DFT results

With r²SCAN, we obtain for Sc4ZrTi2O12 (R-3) (remark: doubtful: it includes the strain energy of another functional's geometry) a Sc4Ti3O12–Sc4Zr3O12 mixing energy (R-3 endmembers as reference) of -4.613 meV atom⁻¹.